Computed values

Crystal	Symmetry	Case	Theory	Remark	Result
bare Ru(0001) substrate	-	ordered monolayer of the alcohol C10H5F17O (R-OH → RO* + ½ H2, R = 1H,1H,2H,2H-perfluorodecyl)	BEEF-vdW on rev-vdW-DF2 geometries	not checked against measurements; a small difference, which magnifies errors	differential reaction energy per molecule from 2.27 to 2.65 molecules/nm² (negative = favorable) -2.7 eV; differential reaction energy per molecule from 2.65 to 3.17 molecules/nm² (negative = favorable) -0.7 eV
monoclinic ZrO2	P2_1/c	Si atom occupying a Zr lattice site paired with a vacancy on the O sublattice, charge -1, spin 1/2, on the O site with 3 Zr at a mean 2.09 Å, about C1 symmetry, nucleus: Zr with 6 O at 2.03 to 2.31 Å and 1 Si at 2.77 Å, 2.77 Å from the atom with the most spin	HSE06 hybrid DFT	the isotropic part lacks core polarization	b(⁹¹Zr) (axial hf coupling, A∥ = a + 2b) -10.0 MHz
sublimation 1/2 Al2(C6H14NO)2(Me)4(s) → AlC8H20NO(g) (C6H14NO has SMILES CC(C)N([O-])C(C)C)	-	1 formula unit per primitive cell of the P-1 molecular crystal	rev-vdW-DF2	this method missed its lab check on differences between like compounds; probably too high, as the crystal has no thermal expansion or disorder; a very soft mode may overstate the entropy and pressure	entropy of sublimation at 298 K and 1 bar 232 J/(mol K)
beta-Ga2O3	-	Al atom occupying a Ga lattice site paired with a Zn atom occupying a Ga lattice site, charge 0, spin 1/2, on the Ga site with 4 O at a mean 1.84 Å and the Ga site with 6 O at a mean 2.00 Å, about C1 symmetry, nucleus: Al with 6 O at 1.87 to 1.99 Å, part of the defect, 1.96 Å from the atom with the most spin	PBEsol on HSE06 geometries	the isotropic part lacks core polarization	²⁷Al isotropic hyperfine coupling constant -13.3 MHz; ²⁷Al anisotropic hyperfine constant b (A∥ = a + 2b) 0.62 MHz
Rh	Fm-3m	(111) cleavage with Re replacing Rh atoms at the fracture plane, 4.0 Re atoms/nm² (1 per 4 primitive surface cells), charge-neutral supercell, cleaved between atomic layers 2.19 Å apart	r2SCAN meta-GGA	this method missed its lab check; r2SCAN probably overstates the clean faces' magnetism	change in relaxed work of separation per Re atom (bulk-to-surface segregation energy, negative if embrittling) 0.52 eV; relative change in relaxed cleavage energy compared with the pristine crystal 7.3 %
reaction Cu(acac)* → Cu(CH3C(O)CHC(CH2)O)* + H* on Al/Cu-terminated η2-CuAl(001) (axes b < c < a)	-	acac: acetylacetonate	optB88-vdW//rev-vdW-DF2	the same calculation in rev-vdW-DF2 missed its lab check	transition-state energy relative to the adsorbed reactant 1.05 eV
TiN(100) clean surface	-	reaction AlCl3 → AlCl2* + Cl* (dissociative adsorption), surface cell area 1.16 nm²	r2SCAN+rVV10	not checked against measurements	ΔE_rxn from the separated reactants to the product -2.21 eV
amorphous La2O3	-	reaction La-O + NH3 → La-NH2 + H-O of one molecule with one La-O bond, at one 2.55 Å bond picked for a low transition state, with the attacked La bonded to 6 O, and the leaving O to 4 La at angles of 89°, 94° and 122° to the bond	r2SCAN+rVV10	not checked against measurements; a learned potential made the glass; other bonds change too; the search is unsure in glasses with a metal	insertion energy of the intact molecule from the gas phase to a site beside the bond in the empty glass -0.15 eV